Computed values

β-Si3N4 [P63/m], Ge on Si's site, in its lowest form at each charge | HSE06 (remark: not checked against measurements) | transition level ε(0/2-) measured from the VBM 4.74 eV | shift per unit pressure of the (0/-2) defect level measured from the valence band edge, E_T − E_V 8 meV/GPa | linear pressure coefficient of E_CBM − ε(0/-2) 6 meV/GPa
Ru2Si [Pnma], Si on Ru's site, site of multiplicity 4 and symmetry .m., lowest such form found | PBEsol + dilute-defect thermodynamics (remark: not checked against measurements) | apparent defect formation energy at 300 °C, stoichiometric composition 1.04 eV | effective formation energy at 300 °C with 0.2 at.% excess Ru 2.07 eV | effective formation energy at 300 °C with 0.2 at.% excess Si 0.00 eV
interstitial Ni atom in amorphous hydrogenated silicon nitride, a-SiN:H, containing 20 at.% H, Fermi level at mid-gap | PBEsol on r²SCAN geometries (remark: not checked against measurements; the glass is a bond-switching model) | minimum-energy charge state q 0.00 e
clean Mo(110) compared with amorphous SiO₂ with an OH density of 4.1 nm⁻², initial uptake of MoO2Cl2 after the inhibitor butanoic acid (100 Pa; a layer with a one-molecule gap in each cell wherever it stays), precursor at 10 Pa | transition-state theory on rev-vdW-DF2//r²SCAN+rVV10 (no better than guessing on published processes) (remark: this method missed its lab check on sticking probabilities; first steps on ideal surfaces, not a film's selectivity; one patch of a glass that a learned potential made; the slab has a lower form; this approach missed its lab check on selectivity; uptake on SiO2 may be too low) | log10 of the Mo(110)/SiO₂ uptake rate ratio at 250 °C 3.6
pristine Co(0001), surface Co atom (bonded to H and 9 Co, and to P of the adsorbate; 0.1 Å above the adsorbate-free surface's top heavy atom; one of 2 alike) beside reacted PH3 (split into PH2 (on Co) and H (on Co)), coverage 1.19 per nm² | r²SCAN+rVV10 (remark: other products may be lower) | bond distance R(Co–H) 1.65 angstrom | lower end of the Co–Co bond-length range 2.42 angstrom | maximum Co–Co bond length 2.59 angstrom | Co(surface)-P(adsorbate) bond distance 2.18 angstrom
GaN(10-10), with one F on each top Ga and one H on each top N, band of the N-H stretch of hydrogen-bonded NH bonded to three Ga (6 modes per cell), 1.0 nm² cell | r²SCAN+rVV10 | lowest harmonic normal-mode frequency within the band 3356 cm-1 | highest harmonic frequency in the band 3362 cm-1
InGaZnO₄ with an amorphous structure, O atom (bonded to 1 Ga and 2 Zn at 1.87 to 1.91 Å), defect-free, quenched sample 2 | r²SCAN (remark: such values missed their lab check; a learned potential made the glass) | C_Q(¹⁷O) 4.85 MHz | electric field gradient asymmetry parameter 0.23
reaction Ru(C2H5)Cp(CO)2(g) + 7 O2(g) → Ru(s) + 7 CO2(g) + 2 CO(g) + 5 H2(g) | RPBE//rev-vdW-DF2 (remark: this method missed its lab check, putting depositions too far uphill) | electronic reaction energy ΔE_r -25.59 eV | reaction Gibbs energy at 200 °C with all gaseous species at partial pressures of 1 bar -29.79 eV | reaction Gibbs energy at 300 °C with all gaseous species at partial pressures of 1 bar -30.50 eV | reaction Gibbs energy at 400 °C with all gaseous species at partial pressures of 1 bar -31.22 eV
amorphous HfO2 with 6.7 F per nm², ligand transfer F* + SiCl4 → Cl* + SiFCl3, which hands Cl to a top Hf atom (originally bonded to 5 F and 1 O), 1.19 nm² cell | r²SCAN+rVV10 (remark: one patch of a glass that a learned potential made; the surface is metastable, as it has a lower form) | interatomic Cl-Hf distance in the activated complex (bond made by the reaction) 2.58 angstrom | interatomic Si-F distance in the activated complex (bond made by the reaction) 1.74 angstrom | r(Si-Cl) at the TS, bond broken 2.37 angstrom | r(F-Hf) at the TS, bond broken 2.16 angstrom | lower bound on the imaginary frequency of the first-order saddle point 49 cm-1
electron-induced dipolar dissociation of gaseous NbO₂Br into Br⁻ and NbO₂⁺ | CCSD(T)//ωB97X-D3(BJ) (remark: not checked against measurements; some of this molecule's thresholds have a large triples correction) | E_th (thermochemical, 0 K) 8.57 eV
zinc-blende InP [F-43m], Zr on In's site | DD-RSH-CAM | nearest-neighbour Zr–P distance, charge state +1 2.51 angstrom | zirconium displacement from the lattice site in the +1 charge state 0.10 angstrom
bare TiN(100), reaction RuCp2 → C10H9Ru* + H* (by C-H scission, on the surface's metal atoms; RuCp2 = bis(cyclopentadienyl)ruthenium) at a full inhibitor layer of butylphosphonic acid (bound by BuPO3H2 → PC4H10O3* + ½ H2; 5.6 per nm²), less one molecule per cell,, 1.78 nm² cell, gas at 10 Pa | transition-state theory on rev-vdW-DF2//r²SCAN+rVV10 (remark: not checked against measurements; from a constrained structure, not a true saddle; with estimated vibrations) | log10 of the rate constant from the adsorbed state in s⁻¹ at 250 °C -40.7